First-principles data

CHGNet 0.3.0 (machine-learned potential) gives monoclinic ZrO2(001) (#14) (10.6 Å thick film) a γ_surf of 1.0 J/m². Experiment gives ZrO2 (monoclinic, P21/c) a mean surface energy of 3.4 J/m² (surface enthalpy, anhydrous surface, averaged over facets, calorimetry on nanoparticles).
DFT (PBEsol) gives WHfS4 (Imma) a heat of formation of -1.0 eV per atom.